CrBON (space group Pmc21)
functional: r²SCAN
separation of the two highest valence bands in the VBM spin channel: 0.00 eV

Y3LiSi2O8F2 (space group C2/c, #15)
functional: r²SCAN
C11: 208 GPa
C12: 76.6 GPa
C13: 74.9 GPa
C22: 192 GPa
C23: 77.2 GPa
C33: 204 GPa

AlMn5Nb2B2 (space group P4/mbm, #127)
functional: r²SCAN
ΔHf: -0.31 eV atom⁻¹

WBaF5 (space group C2/c, #15)
functional: r²SCAN+U
Ba 5p PDOS per atom integrated over occupied states: 5.9
centroid of the occupied Ba 5p PDOS (E_VBM = 0): -11.98 eV
W 5d PDOS per atom integrated over occupied states: 3.8
centroid of the occupied W 5d PDOS (E_VBM = 0): -2.58 eV
F 2p PDOS per atom integrated over occupied states: 5.7
centroid of the occupied F 2p PDOS (E_VBM = 0): -5.08 eV

V6GaGe (space group Pm-3)
functional: r²SCAN
V 3d projected DOS at the Fermi level (states/eV per V atom): 1.37
Ga 4s projected DOS at the Fermi level (states/eV per Ga atom): 0.019
Ga 4p projected DOS at the Fermi level (states/eV per Ga atom): 0.30
Ge 4s projected DOS at the Fermi level (states/eV per Ge atom): 0.019
Ge 4p projected DOS at the Fermi level (states/eV per Ge atom): 0.18

Al4Cu2La3 (space group C2/m, #12)
functional: r²SCAN
remark: metallic, and in good metals electrons carry most of the heat
Pugh ratio (K/G): 2.43
P-wave velocity VP: 4.22 km s⁻¹
S-wave velocity VS: 2.18 km s⁻¹
average acoustic velocity: 2.44 km s⁻¹
Debye temperature: 255 K
κ_min: 0.59 W/m·K

AuRh5Ti2 (space group Pbam, #55)
functional: r²SCAN
Ti 3d projected DOS at the Fermi level (states/eV per Ti atom): 0.42
Rh 4d projected DOS at the Fermi level (states/eV per Rh atom): 0.68
Au 5d projected DOS at the Fermi level (states/eV per Au atom): 0.20

C10H10K2O8S2 (space group P21/c, #14)
functional: r²SCAN+rVV10
energy separation between the two highest valence bands: 0.07 eV

C10H12CoNO7P (space group P-1, #2)
functional: r²SCAN+rVV10
C 2p PDOS per atom integrated over occupied states: 2.5
centroid of the occupied C 2p PDOS (E_VBM = 0): -6.76 eV
P 3p PDOS per atom integrated over occupied states: 1.3
centroid of the occupied P 3p PDOS (E_VBM = 0): -6.74 eV
O 2p PDOS per atom integrated over occupied states: 4.8
centroid of the occupied O 2p PDOS (E_VBM = 0): -5.21 eV

ScPrGe (space group I4/mmm, #139)
functional: r²SCAN
average QTAIM charge of Pr: 1.24 e
average QTAIM charge of Sc: 0.98 e
average QTAIM charge of Ge: -2.22 e

C18H22CuN4O8S2 (space group P-1, #2)
functional: r²SCAN+rVV10
magnetic moment: 0.02 Bohr magnetons per atom

CdS2O4As2F12 (space group Fdd2, #43)
functional: r²SCAN
electron m* (∥ a): 3.3 m_e
effective mass of electrons along the crystallographic c axis: 13 m_e